Computed values

Within PBEsol on r2SCAN geometries, diffusion of interstitial copper in hexagonal ZrB2 (zirconium diboride) (P6/mmm) (remark: not checked against measurements; may not be converged with the cell's size) is found to have a solution energy at the highest saddle point, relative to bulk Cu of 9.01 eV. Within RPBE on r2SCAN geometries, diffusion of interstitial copper in hexagonal TiB2 (titanium diboride) (P6/mmm) (remark: not checked against measurements; may not be converged with the cell's size) is found to have a solution energy at the highest saddle point, relative to bulk Cu of 8.92 eV.